Simulation summary

Calculations on MoFeNiPt [#119] with r2SCAN yield an electrons per atom (filled shells, Pt 5d) of 8.8 and a band centre from the Fermi level (filled shells, Pt 5d) of -4.64 eV.

With r2SCAN+rVV10, we obtain for BaAc₂Pu₃Te₆ [#12] an electrons per atom (filled shells, Ba 5p) of 6.0, a band centre from the Fermi level (filled shells, Ba 5p) of -14.41 eV, an electrons per atom (filled shells, Ac 6d) of 2.2, an electrons per atom (filled shells, Ac 5f) of 0.4, a band centre from the Fermi level (filled shells, Ac 5f) of -3.48 eV and an electrons per atom (filled shells, Pu 6d) of 2.0.

Calculations on beta-brass (CuZn) [Pm-3m] with r2SCAN yield an electrons per atom (filled shells, Cu 3d) of 9.8, a band centre from the Fermi level (filled shells, Cu 3d) of -3.42 eV, an electrons per atom (filled shells, Zn 3d) of 10 and a band centre from the Fermi level (filled shells, Zn 3d) of -7.74 eV.

Calculations on Mg2ZrIr2 [Cmmm] with r2SCAN yield an electrons per atom (filled shells, Zr 4d) of 3.0, a band centre from the Fermi level (filled shells, Zr 4d) of -3.48 eV, an electrons per atom (filled shells, Ir 5d) of 8.3 and a band centre from the Fermi level (filled shells, Ir 5d) of -2.98 eV.

Calculations on NaTl₃Ga₂I₆ [#12] with r2SCAN+rVV10 yield an electrons per atom (filled shells, I 5p) of 5.3 and a band centre from the valence band top (filled shells, I 5p) of -2.09 eV.

Calculations on Sc₅TiC₄ [#12] with r2SCAN yield an electrons per atom (filled shells, Sc 3d) of 1.7, an electrons per atom (filled shells, Ti 3d) of 2.6, an electrons per atom (filled shells, C 2p) of 3.5 and a band centre from the Fermi level (filled shells, C 2p) of -2.14 eV.

Calculations on HgGaAlS4 [I-4] with r2SCAN yield an electrons per atom (filled shells, S 3p) of 4.7 and a band centre from the valence band top (filled shells, S 3p) of -2.02 eV.

With r2SCAN, we obtain for BaMgCu [#139] an electrons per atom (filled shells, Ba 5p) of 6.0, a band centre from the Fermi level (filled shells, Ba 5p) of -14.22 eV, an electrons per atom (filled shells, Cu 3d) of 9.9 and a band centre from the Fermi level (filled shells, Cu 3d) of -2.89 eV.

Calculations on Cs₂PdAuBr₆ [#139] with r2SCAN+rVV10 yield an electrons per atom (filled shells, Br 4p) of 5.4 and a band centre from the Fermi level (filled shells, Br 4p) of -2.55 eV.

Calculations on BiGaAsO6 [P-31c] with r2SCAN yield an electrons per atom (filled shells, Bi 6s) of 1.6, a band centre from the Fermi level (filled shells, Bi 6s) of -8.76 eV, an electrons per atom (filled shells, Bi 6p) of 1.2, a band centre from the Fermi level (filled shells, Bi 6p) of -4.78 eV, an electrons per atom (filled shells, Ga 4s) of 0.5 and a band centre from the Fermi level (filled shells, Ga 4s) of -6.59 eV.

Calculations on VFeRu₃ [#2] with r2SCAN yield an electrons per atom (filled shells, V 3d) of 3.8, a band centre from the Fermi level (filled shells, V 3d) of -2.03 eV, an electrons per atom (filled shells, Fe 3d) of 6.6, a band centre from the Fermi level (filled shells, Fe 3d) of -2.90 eV, an electrons per atom (filled shells, Ru 4d) of 7.3 and a band centre from the Fermi level (filled shells, Ru 4d) of -3.02 eV.

Calculations on ZrGeTe₃Se [#36] with r2SCAN+rVV10 yield an electrons per atom (filled shells, Zr 4d) of 3.0, a band centre from the valence band top (filled shells, Zr 4d) of -2.69 eV, an electrons per atom (filled shells, Ge 4s) of 1.6, a band centre from the valence band top (filled shells, Ge 4s) of -8.26 eV, an electrons per atom (filled shells, Ge 4p) of 2.4 and an electrons per atom (filled shells, Te 5s) of 1.8.

Calculations on Zr₄Rh₃Pd [#6] with r2SCAN yield an electrons per atom (filled shells, Zr 4d) of 2.9, a band centre from the Fermi level (filled shells, Zr 4d) of -2.58 eV, an electrons per atom (filled shells, Rh 4d) of 8.3, a band centre from the Fermi level (filled shells, Rh 4d) of -3.04 eV, an electrons per atom (filled shells, Pd 4d) of 9.2 and a band centre from the Fermi level (filled shells, Pd 4d) of -4.10 eV.

With r2SCAN, we obtain for LiBaLaTeO₆ [#216] an electrons per atom (filled shells, Ba 5p) of 5.9, a band centre from the valence band top (filled shells, Ba 5p) of -9.80 eV, an electrons per atom (filled shells, La 5d) of 1.1, a band centre from the valence band top (filled shells, La 5d) of -2.30 eV, an electrons per atom (filled shells, La 4f) of 0.2 and a band centre from the valence band top (filled shells, La 4f) of -1.43 eV.

With r2SCAN, we obtain for ZrCo₄Ga [#216] an electrons per atom (filled shells, Ga 4p) of 2.7 and a band centre from the Fermi level (filled shells, Ga 4p) of -3.55 eV.

Calculations on Cs₃La₂DyTe₆ [#12] with r2SCAN+rVV10 yield an electrons per atom (filled shells, Te 5s) of 1.7, a band centre from the valence band top (filled shells, Te 5s) of -9.84 eV, an electrons per atom (filled shells, Te 5p) of 4.8 and a band centre from the valence band top (filled shells, Te 5p) of -1.30 eV.

With r2SCAN, we obtain for CrNi₁₅Zn₄ [#123] an electrons per atom (filled shells, Cr 3d) of 5.1, a band centre from the Fermi level (filled shells, Cr 3d) of -2.59 eV, an electrons per atom (filled shells, Ni 3d) of 8.9, a band centre from the Fermi level (filled shells, Ni 3d) of -1.96 eV, an electrons per atom (filled shells, Zn 3d) of 10 and a band centre from the Fermi level (filled shells, Zn 3d) of -7.27 eV.

Calculations on CaSiTeO₆ [#163] with r2SCAN yield an electrons per atom (filled shells, O 2p) of 5.1 and a band centre from the valence band top (filled shells, O 2p) of -2.19 eV.

Calculations on Rb₂KGaAs₂ [#72] with r2SCAN+rVV10 yield an electrons per atom (filled shells, Ga 4p) of 1.9, an electrons per atom (filled shells, As 4s) of 1.6, a band centre from the valence band top (filled shells, As 4s) of -9.48 eV, an electrons per atom (filled shells, As 4p) of 4.3 and a band centre from the valence band top (filled shells, As 4p) of -1.27 eV.

With r2SCAN, we obtain for Ba₅AgAu₄ [#123] an electrons per atom (filled shells, Ba 5p) of 6.0, a band centre from the Fermi level (filled shells, Ba 5p) of -14.35 eV, an electrons per atom (filled shells, Ag 4d) of 9.9, a band centre from the Fermi level (filled shells, Ag 4d) of -4.96 eV, an electrons per atom (filled shells, Au 5d) of 9.8 and a band centre from the Fermi level (filled shells, Au 5d) of -4.57 eV.

Calculations on SrPtGeO₆ [#163] with r2SCAN yield an electrons per atom (filled shells, Pt 5d) of 7.1, a band centre from the valence band top (filled shells, Pt 5d) of -4.89 eV, an electrons per atom (filled shells, Ge 4s) of 0.6, a band centre from the valence band top (filled shells, Ge 4s) of -7.37 eV, an electrons per atom (filled shells, Ge 4p) of 0.9 and a band centre from the valence band top (filled shells, Ge 4p) of -4.78 eV.

With r2SCAN, we obtain for TaNbNi₁₄ [#123] an electrons per atom (filled shells, Ta 5d) of 4.1, a band centre from the Fermi level (filled shells, Ta 5d) of -3.65 eV, an electrons per atom (filled shells, Nb 4d) of 4.4, a band centre from the Fermi level (filled shells, Nb 4d) of -3.61 eV, an electrons per atom (filled shells, Ni 3d) of 8.8 and a band centre from the Fermi level (filled shells, Ni 3d) of -2.24 eV.

With r2SCAN+rVV10, we obtain for Li₂PoBr₆ [#162] an electrons per atom (filled shells, Po 6p) of 2.7, an electrons per atom (filled shells, Br 4p) of 5.4 and a band centre from the valence band top (filled shells, Br 4p) of -1.30 eV.

Calculations on Ca₂Pd₅Au₅ [#47] with r2SCAN yield an electrons per atom (filled shells, Pd 4d) of 9.5, a band centre from the Fermi level (filled shells, Pd 4d) of -2.30 eV, an electrons per atom (filled shells, Au 5d) of 9.8 and a band centre from the Fermi level (filled shells, Au 5d) of -4.31 eV.

With r2SCAN, we obtain for Ni₂GaSe₂S [#9] an electrons per atom (filled shells, Ni 3d) of 8.6, a band centre from the Fermi level (filled shells, Ni 3d) of -2.56 eV, an electrons per atom (filled shells, Ga 4s) of 1.1, a band centre from the Fermi level (filled shells, Ga 4s) of -8.43 eV, an electrons per atom (filled shells, Ga 4p) of 1.7 and an electrons per atom (filled shells, Se 4p) of 4.6.

Calculations on Pd5AuSn4 [Immm] with r2SCAN yield an electrons per atom (filled shells, Pd 4d) of 9.4, a band centre from the Fermi level (filled shells, Pd 4d) of -3.23 eV, an electrons per atom (filled shells, Au 5d) of 9.7, a band centre from the Fermi level (filled shells, Au 5d) of -4.74 eV, an electrons per atom (filled shells, Sn 5s) of 1.5 and a band centre from the Fermi level (filled shells, Sn 5s) of -7.56 eV.

With r2SCAN, we obtain for Zr₆FeSe₂ [#189] an electrons per atom (filled shells, Zr 4d) of 3.2, a band centre from the Fermi level (filled shells, Zr 4d) of -1.86 eV, an electrons per atom (filled shells, Fe 3d) of 6.8, a band centre from the Fermi level (filled shells, Fe 3d) of -2.18 eV, an electrons per atom (filled shells, Se 4p) of 4.4 and a band centre from the Fermi level (filled shells, Se 4p) of -5.61 eV.

With r2SCAN+U, we obtain for LiGa₄VO₈ [#12] an electrons per atom (filled shells, Ga 4s) of 0.5, a band centre from the valence band top (filled shells, Ga 4s) of -7.32 eV, an electrons per atom (filled shells, Ga 4p) of 0.7, a band centre from the valence band top (filled shells, Ga 4p) of -5.24 eV, an electrons per atom (filled shells, V 3d) of 3.1 and a band centre from the valence band top (filled shells, V 3d) of -2.02 eV.

Calculations on ZrNb₃Ru₄ [#47] with r2SCAN yield an electrons per atom (filled shells, Zr 4d) of 2.9, a band centre from the Fermi level (filled shells, Zr 4d) of -3.35 eV, an electrons per atom (filled shells, Nb 4d) of 4.0, a band centre from the Fermi level (filled shells, Nb 4d) of -3.40 eV, an electrons per atom (filled shells, Ru 4d) of 7.3 and a band centre from the Fermi level (filled shells, Ru 4d) of -3.36 eV.

With r2SCAN, we obtain for HfPd₇P₂ [#139] an electrons per atom (filled shells, Hf 5d) of 2.7, a band centre from the Fermi level (filled shells, Hf 5d) of -3.73 eV, an electrons per atom (filled shells, Pd 4d) of 9.2, a band centre from the Fermi level (filled shells, Pd 4d) of -3.82 eV, an electrons per atom (filled shells, P 3p) of 3.6 and a band centre from the Fermi level (filled shells, P 3p) of -5.37 eV.

With r2SCAN, we obtain for Ra₂SnO₄ [#139] an electrons per atom (filled shells, Sn 5s) of 0.7, a band centre from the valence band top (filled shells, Sn 5s) of -6.09 eV, an electrons per atom (filled shells, Sn 5p) of 0.9, a band centre from the valence band top (filled shells, Sn 5p) of -3.45 eV, an electrons per atom (filled shells, O 2p) of 5.3 and a band centre from the valence band top (filled shells, O 2p) of -1.38 eV.

Calculations on Yb4Bi3O12 [P1] with r2SCAN yield an electrons per atom (filled shells, Yb 5d) of 1.1, a band centre from the valence band top (filled shells, Yb 5d) of -3.60 eV, an electrons per atom (filled shells, Yb 4f) of 13.1, a band centre from the valence band top (filled shells, Yb 4f) of -1.81 eV, an electrons per atom (filled shells, Bi 6s) of 1.4 and a band centre from the valence band top (filled shells, Bi 6s) of -8.64 eV.